Calculated properties

Q: What does HSE06 give for PbCr5S8 [C2/m]?
A: The calculated band gap is 0.00 eV.